Calculated properties

* surface-hydroxylated m-HfO2(-111) (2.3 OH_t and 2.3 OH_br per nm²), surface Hf atom (bonded to 6 O, and to N of the adsorbate; 1.5 Å below the adsorbate-free surface's top heavy atom) beside intact adsorbed NEt3, coverage 0.76 per nm²: PBEsol ΔSCF on r2SCAN+rVV10 geometries (remark: its lab check passed, but had no case like this; its calibration, in a metal, may not carry over; less sure for a transition metal in a compound) Hf 4f7/2 core-electron binding energy (CEBE) from the adsorbate-free substrate's vacuum level on a scale anchored to one measured line 21.18 eV